* LiSbO3 (R-3c), (11-20) surface, 5.2 Å film: DFT-r2SCAN E_vac − E_VBM 7.40 eV
* Cr3Si-type Mo3Pt, Li dopant on a Mo site (Li_{Mo}), substituted fraction x = 1/24: DFT-HSE06 electronic density of states near the Fermi level (within about 0.4 eV) 0.720 states/eV per atom
* In7GaSe8 (Cm): rVV10 shear modulus (VRH average) 14.28 GPa, Young's modulus (Voigt–Reuss–Hill average) 36.69 GPa, Hill-averaged Poisson ratio 0.285
* Mn5B3 (Fmmm), P substituting for B (10-fold site), 1 in 12: DFT-PBEsol unit-cell parameter a 7.537 Å, unit-cell edge length b 7.537 Å, c-axis lattice parameter 9.909 Å, average distance from the impurity site to the 10 nearest atoms 2.334 Å, volumetric strain based on volume per atom 1.895 %
* Ag2GeS3 (Imm2): PET-OMAD-S (machine-learned potential) (remark: without LO-TO splitting) highest phonon wavenumber at q = 0 (without LO–TO splitting) 400 cm^-1
* Ti3Cu2O (P4132), neutral interstitial O (O_{i}), periodic cell with 24 atoms: DFT-HSE06 electronic density of states near the Fermi level (within about 0.4 eV) 0.604 states/eV per atom
* Mn2Ni4Zn3 (C2/m), (001) facet, 14.7 Å slab: DFT-HSE06 net spin moment 1.06 μ_B/atom
* Fe3Ge (Pm-3m), Bi dopant on a Ge site (Bi_{Ge}), substituted fraction x = 1/8: MS-B86bl electronic density of states near the Fermi level (within about 0.4 eV) 0.668 states/eV per atom, spin polarisation near the Fermi level -19.48 %, net spin magnetic moment per cell 53.53 Bohr magnetons, largest on-site spin moment 2.290 Bohr magnetons
* Sr2ScTaO6 (C2/m), Nb dopant on a Ta site (Nb_{Ta}), substituted fraction x = 1/4: r²SCAN+rVV10 ΔE_sub 0.78 eV
* Co2Pt, (110) film, around 7 Å thick, {100} surface in the parent cubic setting, substitutional Ni on the outermost Co sites: DFT-HSE06 (remark: doubtful: the cells may be in different spin or electronic states, so their differences needn't come from the stated change) electronic density of states near the Fermi level (within about 0.2 eV) 0.281 states/eV per atom, spin polarisation near the Fermi level -23.97 %, largest on-site spin moment 2.297 Bohr magnetons
* CaAg2Se2 (P-3m1): mTASK computed largest energy gap near the Fermi level 1.853 eV, computed gap between the highest occupied and lowest unoccupied levels 1.853 eV
* WMo4Ni (P-1): DFT-PBEsol volume per atom 14.7 Å3/atom
* zinc metasilicate (Ibam), Mn dopant on a Zn site (Mn_{Zn}), substituted fraction x = 1/8: DFT-PBEsol net spin magnetic moment per cell 5 Bohr magnetons, largest on-site spin moment 4.072 Bohr magnetons
* InAl3P3As (Cm), (010) surface, 7.9 Å film: DFT (LDA) computed minimum direct band gap 1.567 eV
* HfZr3S6 (C2/m): DFT-HSE06 (remark: doubtful: it includes the strain energy of another functional's geometry) ΔH_f -1.78 eV atom⁻¹
* Gd2B3C2 (Cmmm), (010) facet, 13.6 Å slab: DFT-r2SCAN work function Φ 4.61 eV